First-principles data

We ran r2SCAN+rVV10 on a surface Ga atom (bonded to 3 N, and to O of the adsorbate; level with the adsorbate-free surface's top heavy atom) beside the adsorbed product of the step MoO2Cl2 → MoO2Cl* + Cl* on clean GaN(101̄0) (coverage 1.01 × 10¹⁴ cm⁻²) (remark: the product may have lower forms) and found that its smallest bonded Ga–N distance is 1.82 Å, its maximum bond distance r_max(Ga–N) is 1.98 Å and its substrate–adsorbate bond distance d(Ga–O) is 1.96 Å.